{"formula": "chalcopyrite silver indium telluride", "case": "Pt at the Ag position (PtAg), 1-in-8 replacement", "xc": "SevenNet-0 (machine-learned potential)", "energy of substitution [eV]": 0.2}